orthorhombic GaZn$_{2}$Pd$_{4}$Mg in Cmmm, orthorhombic, at 8 GPa / DFT (r2SCAN) / maximum first-shell bond length around zinc: 3.004 Å / relative change in volume ΔV/V$_{0}$: -4.700 %
thortveitite-type V$_{2}$Zn$_{2}$O$_{7}$, -4.5% (001) biaxial strain / hybrid DFT (HSE06) / maximum first-shell bond length around zinc: 2.350 Å
orthorhombic Ga$_{2}$AlZn$_{3}$Au$_{6}$Sr$_{3}$ in F222, orthorhombic, -0.5% (010) biaxial strain / DFT (r2SCAN) / maximum first-shell bond length around zinc: 2.613 Å
orthorhombic Zn$_{3}$Cu$_{4}$ in Immm, orthorhombic / DFT (r2SCAN) / maximum first-shell bond length around zinc: 2.689 Å
Ca4Mn3Zn in Pmm2, at 3 GPa / DFT (r2SCAN) / maximum first-shell bond length around zinc: 2.653 Å / relative change in volume ΔV/V$_{0}$: -9.053 %
triclinic SnZnCu$_{2}$SSe$_{3}$ in P1, triclinic, [001] axis strained uniaxially by -1% / DFT (r2SCAN) / maximum first-shell bond length around zinc: 2.468 Å / mean ε$_{trans}$: 0.312 %
orthorhombic Zn$_{2}$CuAu in Pmmn, orthorhombic, -0.8% (001) biaxial strain / DFT (r2SCAN) / maximum first-shell bond length around zinc: 2.787 Å
monoclinic Zn$_{2}$Cd$_{3}$Te$_{4}$Se in Cm, monoclinic, at 1.5 GPa / hybrid DFT (HSE06) / maximum first-shell bond length around zinc: 2.661 Å / relative change in volume ΔV/V$_{0}$: -3.123 %
orthorhombic ZnRh$_{3}$ in Imm2, orthorhombic, -0.75% (100) biaxial strain / DFT (r2SCAN) / maximum first-shell bond length around zinc: 2.738 Å / lattice strain perpendicular to the (100) planes: 0.618 %
monoclinic ordered Zn$_{4}$Al$_{0.5}$Ga$_{0.5}$ in C2/m, monoclinic, -0.5% (001) biaxial strain / DFT (r2SCAN) / maximum first-shell bond length around zinc: 2.839 Å / lattice strain perpendicular to the (001) planes: 0.435 %
orthorhombic Bi$_{2}$SnZn in Pmmn, orthorhombic, [001] axis strained uniaxially by -2% / DFT (r2SCAN) / maximum first-shell bond length around zinc: 3.462 Å / mean ε$_{trans}$: 0.797 %
monoclinic ZnLaSi$_{2}$ in P2$_{1}$/m, monoclinic, [100] axis strained uniaxially by +0.75% / DFT (r2SCAN) / maximum first-shell bond length around zinc: 2.541 Å / mean ε$_{trans}$: -0.194 %
monoclinic Zn$_{3}$HgSSe$_{3}$ in Cm, monoclinic, +2.4% (001) biaxial strain / DFT (r2SCAN) / maximum first-shell bond length around zinc: 2.498 Å / lattice strain perpendicular to the (001) planes: -2.580 %
orthorhombic Zn$_{4}$MgSe$_{4}$Te in Imm2, orthorhombic, -1.2% (001) biaxial strain / DFT (r2SCAN) / maximum first-shell bond length around zinc: 2.599 Å / lattice strain perpendicular to the (001) planes: 1.405 %
BaCuZn2 in Cmcm / DFT (r2SCAN) / maximum first-shell bond length around zinc: 2.765 Å
orthorhombic Sn$_{3}$Zn$_{6}$In$_{2}$Sr$_{4}$Ge$_{5}$ in Fmm2, orthorhombic, -1.5% (001) biaxial strain / DFT (r2SCAN) / maximum first-shell bond length around zinc: 2.832 Å / lattice strain perpendicular to the (001) planes: 0.796 %